DFT results

At the HSE level, a neutral Mn-on-Al antisite in MnRuFeAl (space group R3m) (32-atom cell, from the pure elements) (remark: doubtful: it includes the strain energy of another functional's geometry) shows a formation energy of 1.53 eV. At the AK13 level, a nickel substitutional on silver in NaAg<sub>3</sub>S<sub>2</sub> (space group #227) (1 in 12) (remark: doubtful) shows a calculated widest gap near the Fermi level of 1.101 eV. According to r²SCAN, Br substituting for S (site 1 of 2) in Sc4S3 (space group Cmmm) (1 in 12) has a lattice constant a of 7.281 Å, a lattice constant b of 10.20 Å, a lattice constant c of 3.645 Å, a mean distance from the doped site to its 6 nearest neighbours of 2.863 Å and a change in volume per atom of 0.989 %. At the GGA-PBEsol level, a neutral Cs interstitial in Cs3GeF7 (space group P4/mbm) (44-atom cell) shows a net spin moment of the cell of 1 μB and a largest spin moment on one atom of 0.228 μB. According to r²SCAN, Ba<sub>4</sub>Fe<sub>3</sub>PbO<sub>12</sub> (space group #229) (remark: doubtful) has a spin polarisation near the Fermi level of 68.52 %. At the r²SCAN level, Hf substituting for Cu in La2CuO4 (space group Cmce) (1 in 4) shows a lattice constant a of 5.614 Å, a lattice constant b of 12.90 Å, a lattice constant c of 5.754 Å, a mean distance from the doped site to its 4 nearest neighbours of 2.045 Å and a change in volume per atom of 9.184 %. At the HISS+SOC level, the (001) surface plane of lanthanum diselenide (LaSe<sub>2</sub>) (space group #14) (4.2 Å film) shows an ionization potential of 6.76 eV. At the GGA-PBEsol level, a cerium substitutional on yttrium in M-yttrium orthotantalate (1 in 4) (remark: doubtful) shows a substitution energy of 1.09 eV. According to r²SCAN, the (010) surface plane of SnZnO<sub>2</sub> (space group #6) (11.9 Å film) has a calculated band gap of 1.33 eV. At the r2SCAN+rVV10 level, a bismuth substitutional on lead (site 2 of 2) in Pb<sub>2</sub>TiSnO<sub>6</sub> (space group #146) (1 in 8) (remark: doubtful: it includes the strain energy of another functional's geometry) shows a substitution energy of 1.75 eV. According to r²SCAN, the (100) surface plane of K<sub>2</sub>CuNbS<sub>4</sub> (space group #70) (6.9 Å film) has a work function of 3.81 eV. At the vdW-DF-cx level, a silicon substitutional on indium in ordered In<sub>0.5</sub>Ga<sub>0.5</sub>Sb (space group #21) (1 in 8) (remark: doubtful: it includes the strain energy of another functional's geometry) shows a substitution energy of 0.88 eV.